Calculated properties

Within harmonic transition-state theory on RPBE//rev-vdW-DF2, the reaction Mo(PhEt)* + O* → Mo* + cyclo[C(CH2CH3)(O)CHCHCHCHCH]* on Mo(110) (PhEt: ethylbenzene) (remark: an adsorbate's ring lies on the surface, and has nearly left its metal; the saddle is only one stage's, and another may be higher; the barrier may be far too high, as the path may not begin at the reactant's lowest pose; DFT didn't follow the whole path) is found to have a log₁₀(k1/s⁻¹), forward step, per site with θ = 1 for each adsorbed reactant, T = 200 °C of -18.8, a log₁₀(k1/s⁻¹), forward step, per site with θ = 1 for each adsorbed reactant, T = 300 °C of -13.4 and a log₁₀(k1/s⁻¹), forward step, per site with θ = 1 for each adsorbed reactant, T = 400 °C of -9.5.
Within ωB97M-V/SMD//B3LYP-D4 with no outer waters, the displacement of 2 H2O from [Hg(H2O)6]²⁺ by Br⁻ to yield [HgBr(H2O)4]⁺ in water (remark: this method missed its lab check; the method's mean absolute error on like measurements is 9.3 log units) is found to have a log K for binding at 25 °C of 18.2 and a standard Gibbs free energy change for the reaction at 25 °C of -103.9 kJ mol⁻¹.